Calculated properties

| compound | symmetry | case | theory | remark | result |
|---|---|---|---|---|---|
| tetragonal In2GaAlN4 | P-42m | under biaxial strain of -3% in the (001) plane | PET-OMat-S (machine-learned potential) | - | total energy per atom referenced to zero strain 16.15 meV per atom; average of the two in-plane principal stresses (tension taken as positive) -6.601 GPa |
| trigonal Cs4Sn3PbSb4 | P3m1 | under biaxial strain of -0.8% in the (10-10) plane | SevenNet-0 (machine-learned potential) | - | total energy per atom referenced to zero strain 0.345 meV per atom; average of the two in-plane principal stresses (tension taken as positive) -0.165 GPa |
| orthorhombic RuAl2 | Fddd | under biaxial strain of -1% in the (100) plane | r²SCAN+SOC | - | total energy per atom referenced to zero strain 3.649 meV per atom; average of the two in-plane principal stresses (tension taken as positive) -4.335 GPa |
| rhombohedral CdZn6S7 | R3m | under +5.4% shear between [11-20] and [0001] | DFT-PBEsol | - | total energy per atom referenced to zero strain 4.771 meV per atom; σ_shear 1.416 GPa |
| Y2AlN3 | Immm | +2.4% biaxial strain in the (010) plane, other dimensions held | PET-OMat-S (machine-learned potential) | - | total energy per atom referenced to zero strain 17.74 meV per atom; average of the two in-plane principal stresses (tension taken as positive) 8.591 GPa |
| rhombohedral Cd2Sc3InO8 | R-3m | under biaxial strain of -2.4% in the (0001) plane | DFT-r2SCAN | - | total energy per atom referenced to zero strain 13.23 meV per atom; average of the two in-plane principal stresses (tension taken as positive) -6.806 GPa |
| tetragonal silver zinc tin sulfide | I-42m | under biaxial strain of +0.5% in the (110) plane | DFT (LDA) | - | total energy per atom referenced to zero strain 0.311 meV per atom; average of the two in-plane principal stresses (tension taken as positive) 0.554 GPa |
| tetragonal TiIrCoGe | I-4m2 | -1% uniaxial deformation along [001] | DFT-r2SCAN | - | total energy per atom referenced to zero strain 1.093 meV per atom; σ_uniaxial (tensile > 0) -2.637 GPa |
| YCuSnSe2S | Cc | +1.2% biaxial strain in the (100) plane | DFT-r2SCAN | - | total energy per atom referenced to zero strain 1.932 meV per atom; average of the two in-plane principal stresses (tension taken as positive) 1.052 GPa |
| tetragonal La2Mn2O3Te2 | I4/mmm | under biaxial strain of -0.8% in the (100) plane | MACE-MPA-0 (machine-learned potential) | - | total energy per atom referenced to zero strain 0.989 meV per atom; average of the two in-plane principal stresses (tension taken as positive) -0.981 GPa |
| monoclinic In2GaAlAs3P | Cm | under biaxial strain of +1% in the (001) plane | DFT-PBEsol | - | total energy per atom referenced to zero strain 1.704 meV per atom; average of the two in-plane principal stresses (tension taken as positive) 1.098 GPa |
| monoclinic Ag3Tl2BiO6 | C2/m | under biaxial strain of +1.6% in the (100) plane | DFT-r2SCAN | - | total energy per atom referenced to zero strain 2.601 meV per atom; average of the two in-plane principal stresses (tension taken as positive) 1.570 GPa |
| tetragonal SrLa2S2F4 | I4/mmm | under biaxial strain of +0.5% in the (001) plane | r²SCAN+rVV10 | - | total energy per atom referenced to zero strain 0.438 meV per atom; average of the two in-plane principal stresses (tension taken as positive) 0.777 GPa |
| Ni3ZnC | Pm-3m | +0.8% biaxial strain in the (001) plane | CHGNet 0.3.0 (machine-learned potential) | - | total energy per atom referenced to zero strain 1.326 meV per atom; average of the two in-plane principal stresses (tension taken as positive) 2.367 GPa |
| rhombohedral Al5P3Sb2 | R3m | under biaxial strain of -4.5% in the (10-10) plane | DFT-PBEsol | - | total energy per atom referenced to zero strain 39.62 meV per atom; average of the two in-plane principal stresses (tension taken as positive) -5.854 GPa |
| orthorhombic silicon dioxide | Ibam | -2.4% uniaxial deformation along [100] | non-SCC DFTB (tight binding) | - | total energy per atom referenced to zero strain 1.109 meV per atom; σ_uniaxial (tensile > 0) -1.149 GPa |
| trigonal Hg4SiGe3Te4 | P3m1 | under biaxial strain of -2.25% in the (0001) plane | DFT-r2SCAN | doubtful | total energy per atom referenced to zero strain 2.959 meV per atom |
| BeTe | F-43m | +2.4% biaxial strain in the (110) plane | DFT-PBEsol | - | total energy per atom referenced to zero strain 9.954 meV per atom; average of the two in-plane principal stresses (tension taken as positive) 3.087 GPa |
| orthorhombic HgMgSe2 | Pmc2_1 | under biaxial strain of +2.4% in the (001) plane | vdW-DF3-opt1 | - | total energy per atom referenced to zero strain 7.309 meV per atom; average of the two in-plane principal stresses (tension taken as positive) 1.759 GPa |
| Rh2O3(II)-type indium(III) oxide | - | under biaxial strain of -1.5% in the (010) plane | DFT-r2SCAN | - | total energy per atom referenced to zero strain 5.387 meV per atom; average of the two in-plane principal stresses (tension taken as positive) -4.750 GPa |
| orthorhombic HgBe3S2Se2 | Pmm2 | +1.6% biaxial strain parallel to (001), zero out-of-plane strain | DFT-PBEsol | - | total energy per atom referenced to zero strain 4.670 meV per atom; average of the two in-plane principal stresses (tension taken as positive) 2.527 GPa |
| ZnCd3SSe2Te | Cm | +3% uniaxial strain along [010] | PET-OMat-S (machine-learned potential) | - | total energy per atom referenced to zero strain 3.656 meV per atom; σ_uniaxial (tensile > 0) 1.351 GPa |
| PdCo8 | I4/mmm | +2% biaxial strain in the (001) plane | SevenNet-0 (machine-learned potential) | - | total energy per atom referenced to zero strain 4.504 meV per atom; average of the two in-plane principal stresses (tension taken as positive) 3.060 GPa |
| 4H-zinc sulphide | - | under biaxial strain of +1.2% in the (0001) plane | Stillinger-Weber (force field) | - | total energy per atom referenced to zero strain 1.615 meV per atom; average of the two in-plane principal stresses (tension taken as positive) 1.089 GPa |